{"formula": "ZrO2", "sg": "P4_2/nmc", "case": "(100) slab, 9.1 Å thick film", "xc": "HSE06@PBE", "E_vac − E_VBM [eV]": 6.25}
{"formula": "galena (PbS)", "case": "(001) slab, 5.9 Å thick film", "xc": "DFT-PBE", "E_vac − E_VBM [eV]": 4.47, "experimental value": "PbS (Fm-3m): ionisation energy = 5 eV (photoemission threshold)"}
{"formula": "GeBi2Te4", "sg": "R-3m", "case": "sheet, 2-layer", "xc": "rev-vdW-DF2", "E_vac − E_VBM [eV]": 5.04}
{"formula": "Bi2SSeTe", "sg": "R3m", "case": "sheet, 2-layer", "xc": "PBE+D3(BJ)", "remark": "doubtful", "E_vac − E_VBM [eV]": 5.79}